{"compound": "Sr₂TiSnO₆", "space_group": "Fm3̄m", "method": "LDA", "remark": "doubtful: it includes the strain energy of another functional's geometry", "energy of mixing ΔE_mix (reference states: SrTiO₃ and SrSnO₃, both in space group Pm3̄m) [meV per atom]": -3.025}